Calculated properties

perovskite BaTiO3 with 6 Zr for Ti in 8 formula units, one quasi-random cell, stress-free, space group P4mm, pseudocubic axes a ≤ b ≤ c
functional: PBEsol on r2SCAN+rVV10 geometries
remark: not checked against measurements; its symmetry isn't settled
mean Born effective charge of Ti along a: 6.06 e
mean Born effective charge of Ti along b: 6.06 e
mean Born effective charge of Ti along c: 4.93 e
mean Born effective charge of O along a: -3.00 e
mean Born effective charge of O along b: -3.00 e
mean Born effective charge of O along c: -2.87 e

wurtzite CdSe, interstitial Mo atom
functional: r2SCAN+rVV10
distance from the Mo atom to its nearest neighbour, Se (charge +3): 2.74 Å
distance from the Mo atom to its nearest neighbour, Se (charge +2): 2.76 Å
distance from the Mo atom to its nearest neighbour, Se (charge +1): 2.80 Å

a stack of MoSe2, WSe2 and WSe2 (bottom to top) in AbA BcB AbA stacking, sites lettered from the bottom, anions in capitals, strained to a common lattice
functional: rev-vdW-DF2 with spin-orbit coupling
remark: not checked against measurements
valence band maximum relative to the vacuum above (at K): -5.036 eV
share of the valence band maximum on layer 1 from the bottom: 1 %
share of the valence band maximum on layer 2 from the bottom: 98 %
share of the valence band maximum on layer 3 from the bottom: 1 %
conduction band minimum relative to the vacuum above (at 0.56 of the way from Γ to K): -4.092 eV
share of the conduction band minimum on layer 1 from the bottom: 53 %

the gas-phase dissociation InEtCl⁺ → InCl + C2H5⁺
functional: ωB97M-V//ωB97X-D3(BJ)
remark: not checked against measurements
dissociation energy at 0 K: 1.62 eV